When ZrCo₃B₂ [P6/mmm] is calculated with LAK (remark: not checked against measurements; the lattice has imaginary phonons at 295 K in one or more functionals), the ρλ along the a axis at constant λ is 23.8 ×10⁻¹⁶ Ω m², the ρ₀λ product along c (constant mean free path approximation) is 5.51 ×10⁻¹⁶ Ω m² and the orientation-averaged ρ₀λ figure of merit in the constant-mean-free-path approximation is 11.3 ×10⁻¹⁶ Ω m².
When MoTe2 [P21/m] (r2SCAN structure, axes b < a < c) is calculated with DFT (PBEsol) (remark: without dispersion, so weakly bound layers or chains may lie too far apart), the ratio λ/⟨σ⟩ of mean free path to direction-averaged conductivity (constant λ) is 108 ×10⁻¹⁶ Ω m².
We ran DFT (PBEsol) on LaPt₂Ge₂ [P4/nmm] (relaxed using the r2SCAN functional) and found that its ρλ along the a axis at constant λ is 9.84 ×10⁻¹⁶ Ω m², its ρ₀λ product along c (constant mean free path approximation) is 44.7 ×10⁻¹⁶ Ω m² and its ratio λ/⟨σ⟩ of mean free path to direction-averaged conductivity (constant λ) is 13.3 ×10⁻¹⁶ Ω m².
When YIrSn [Pnma] (r2SCAN cell and atomic positions, with c > a > b) is calculated with r2SCAN + spin-orbit coupling, the ρλ along the a axis at constant λ is 13.7 ×10⁻¹⁶ Ω m², the product of bulk resistivity and electron mean free path for current along b, with constant mean free path is 16.6 ×10⁻¹⁶ Ω m², the ρ₀λ product along c (constant mean free path approximation) is 43.7 ×10⁻¹⁶ Ω m² and the ratio λ/⟨σ⟩ of mean free path to direction-averaged conductivity (constant λ) is 19.3 ×10⁻¹⁶ Ω m².
We ran DFT (PBEsol) on Ca₂Pd₂Ag [Immm] (r2SCAN-relaxed structure, a < b < c) and found that its ρλ along the a axis at constant λ is 15.2 ×10⁻¹⁶ Ω m², its product of bulk resistivity and electron mean free path for current along b, with constant mean free path is 15.2 ×10⁻¹⁶ Ω m², its ρ₀λ product along c (constant mean free path approximation) is 21.8 ×10⁻¹⁶ Ω m² and its ratio λ/⟨σ⟩ of mean free path to direction-averaged conductivity (constant λ) is 16.9 ×10⁻¹⁶ Ω m².
We ran LAK on L21 ScPd₂Ga (relaxed using the r2SCAN functional) (remark: the lattice has imaginary phonons at 295 K in one or more functionals) and found that its ρ₀λ product (constant mean free path approximation) is 9.48 ×10⁻¹⁶ Ω m².
When LuPdAl [P6̄2m] is calculated with RPBE (remark: not checked against measurements; the phonons aren't converged; the lattice has imaginary phonons at 295 K in one or more functionals), the ρλ along the a axis at constant λ is 19.2 ×10⁻¹⁶ Ω m², the ρ₀λ product along c (constant mean free path approximation) is 7.92 ×10⁻¹⁶ Ω m² and the orientation-averaged ρ₀λ figure of merit in the constant-mean-free-path approximation is 13.0 ×10⁻¹⁶ Ω m².
When 1T-IrTe₂ (relaxed using the r2SCAN functional) is calculated with hybrid DFT (HSE06) (remark: without dispersion, so weakly bound layers or chains may lie too far apart), the ρλ along the a axis at constant λ is 12.0 ×10⁻¹⁶ Ω m², the ρ₀λ product along c (constant mean free path approximation) is 25.1 ×10⁻¹⁶ Ω m² and the ratio λ/⟨σ⟩ of mean free path to direction-averaged conductivity (constant λ) is 14.6 ×10⁻¹⁶ Ω m².
We ran LAK on Rh₅Si₃ [Pbam] (r2SCAN-optimized geometry with lattice parameters c < a < b) and found that its ρλ along the a axis at constant λ is 16.4 ×10⁻¹⁶ Ω m², its product of bulk resistivity and electron mean free path for current along b, with constant mean free path is 27.5 ×10⁻¹⁶ Ω m², its ρ₀λ product along c (constant mean free path approximation) is 16.1 ×10⁻¹⁶ Ω m² and its ratio λ/⟨σ⟩ of mean free path to direction-averaged conductivity (constant λ) is 18.8 ×10⁻¹⁶ Ω m².
When Y₅Si₃C [P6₃/mcm] (relaxed using the r2SCAN functional) is calculated with DFT (PBEsol), the ρλ along the a axis at constant λ is 53.3 ×10⁻¹⁶ Ω m², the ρ₀λ product along c (constant mean free path approximation) is 13.6 ×10⁻¹⁶ Ω m² and the ratio λ/⟨σ⟩ of mean free path to direction-averaged conductivity (constant λ) is 27.1 ×10⁻¹⁶ Ω m².
When NbRh3 [P63/mmc] is calculated with r2SCAN + spin-orbit coupling (remark: not checked against measurements), the ρλ along the a axis at constant λ is 9.96 ×10⁻¹⁶ Ω m², the ρ₀λ product along c (constant mean free path approximation) is 8.34 ×10⁻¹⁶ Ω m² and the orientation-averaged ρ₀λ figure of merit in the constant-mean-free-path approximation is 9.35 ×10⁻¹⁶ Ω m².
When YB6 [Pm-3m] (r2SCAN structure) is calculated with r2SCAN + spin-orbit coupling, the ρ₀λ product (constant mean free path approximation) is 15.4 ×10⁻¹⁶ Ω m².
When Ti₂PbC MAX phase (relaxed using the r2SCAN functional) is calculated with r2SCAN + spin-orbit coupling, the ρλ along the a axis at constant λ is 9.81 ×10⁻¹⁶ Ω m², the ρ₀λ product along c (constant mean free path approximation) is 53.6 ×10⁻¹⁶ Ω m² and the ratio λ/⟨σ⟩ of mean free path to direction-averaged conductivity (constant λ) is 13.5 ×10⁻¹⁶ Ω m².
We ran LAK on LuPtSn [P6̄2m] (relaxed using the r2SCAN functional) and found that its ρλ along the a axis at constant λ is 49.4 ×10⁻¹⁶ Ω m², its ρ₀λ product along c (constant mean free path approximation) is 13.8 ×10⁻¹⁶ Ω m² and its ratio λ/⟨σ⟩ of mean free path to direction-averaged conductivity (constant λ) is 26.6 ×10⁻¹⁶ Ω m².
We ran LAK on B2 MgAg [Pm-3m] (remark: not checked against measurements) and found that its ρ₀λ product (constant mean free path approximation) is 9.22 ×10⁻¹⁶ Ω m².
When Lu5In3 [P63/mcm] (r2SCAN structure) is calculated with DFT (PBEsol) (remark: a lower, magnetic state may exist), the ρλ along the a axis at constant λ is 27.4 ×10⁻¹⁶ Ω m², the ρ₀λ product along c (constant mean free path approximation) is 22.0 ×10⁻¹⁶ Ω m² and the ratio λ/⟨σ⟩ of mean free path to direction-averaged conductivity (constant λ) is 25.3 ×10⁻¹⁶ Ω m².